[RPBE//rev-vdW-DF2] reaction Ru(C6H6)(chd)* → Ru(cyclo[CCHCHCHCHCH])(chd)* + H* on Ru(0001), chd: 1,3-cyclohexadiene (remark: this method puts whole depositions too far uphill): reaction energy (each species adsorbed separately) = -1.74 eV